Calculated properties

MgCd4O5 in I4/m by DFT-r2SCAN -> electronic permittivity by r2SCAN 5.17
CaHfN2 in #166 by DFT-r2SCAN -> electronic permittivity by r2SCAN 8.09
Cu3P4S3I3 in #62 by DFT-r2SCAN -> electronic permittivity by r2SCAN 5.82
Zn3BeTe4 in Pmn21 by DFT-r2SCAN -> electronic permittivity by r2SCAN 7.47
InSiAsO6 in #149 by DFT-r2SCAN -> electronic permittivity by r2SCAN 3.70
Mg5Tl2In12Si5As4P20 in #121 by DFT-r2SCAN -> electronic permittivity by r2SCAN 10.05
Ac4O5S in #164 by DFT-r2SCAN -> electronic permittivity by r2SCAN 4.39
SrMg2Al2N4 in #83 by DFT-r2SCAN -> electronic permittivity by r2SCAN 4.82
InAlCl4 in #19 by DFT-r2SCAN -> electronic permittivity by r2SCAN 2.91